Computed values

We ran WC on Nb2Al3 (Fdd2) and found that its density of states N(E) averaged over approximately EF ± 0.2 eV is 0.591 states/eV per atom. When Ag5 Sc1 Si1 (P4/mmm, tetragonal) is calculated with PET-MAD-S 1.6 (machine-learned potential) (remark: doubtful: it relaxed to a cell whose proportions differ from the given one's by over 8%), the formation energy from the elements is 0.08 eV atom⁻¹. We ran r2SCAN+D3(BJ)-ATM on In1 O12 Sc7 (Pm, monoclinic) (remark: doubtful: it includes the strain energy of another functional's geometry) and found that its formation energy from the elements is -3.50 eV atom⁻¹. We ran r²SCAN on 2H-ScCuO2 (external pressure of 2.5 GPa) and found that its calculated energy band gap is 2.62 eV. In the lab, ScCuO2 (phase not stated) at ambient pressure shows an optical gap of 3.3 eV.